| Compound | Symmetry | Case | Functional | Frequency of the lowest Γ-point optical mode (negative values denote imaginary frequencies) [cm^-1] |
|---|---|---|---|---|
| WMoN$_2$ (tungsten molybdenum nitride) | P3m1, trigonal | - | PET-MAD-S 1.6 (machine-learned potential) | 78.70 |
| Al₂LuYO₆ | No. 121 | 5 GPa | PET-OMat-S (machine-learned potential) | -194.8 |
| Al$_3$P$_2$As | P3m1, trigonal | - | MACE-MPA-0 (machine-learned potential) | 83.53 |
| WMoS4 | - | sheet, +1.5% uniaxial strain in its plane, at right angles to a shortest lattice vector | GFN1-xTB (tight binding) | 115.0 |